crystal & case & functional & remark & lower bound on log10 of the uptake rate on hydrogen-terminated silicon relative to SiO2 at 150 °C & upper limit of log10 selectivity (ratio of uptake rates) for H-terminated Si over SiO2 at 150 °C \\
\hline
Si(100)-(2×1):H with one H per dimer atom versus amorphous SiO2 with 4.1 OH nm⁻² & initial uptake of bis(acetylacetonato)dicarbonylruthenium with no inhibitor, precursor pressure of 10 Pa & transition-state theory on rev-vdW-DF2//r2SCAN+rVV10 (no better than guessing on published processes) & this method missed its lab check on sticking probabilities; first steps on ideal surfaces, not a film's selectivity; one patch of a glass that a learned potential made; the limits are for a further step that takes 1 s or no time; the slab has a lower form; this approach missed its lab check on selectivity; uptake on H-terminated Si may be too low; uptake on SiO2 is rough & -11.0 & -5.1 \\